Computed values

We ran r²SCAN on Fe in an interstitial position (Fe_i) in 4H-SiC (4H polytype, charge +2) and found that its 3-atom average of the Si net atomic charge (Bader) at 2.1 Å from the defect center is 2.69 e, its 3-atom average of the C net atomic charge (Bader) at 2.1 Å from the defect center is -2.62 e, its 3-atom average of the C net atomic charge (Bader) at 2.2 Å from the defect center is -2.54 e, its 3-atom average of the Si net atomic charge (Bader) at 2.6 Å from the defect center is 2.74 e and its 3-atom average of the Si net atomic charge (Bader) at 3.6 Å from the defect center is 2.72 e.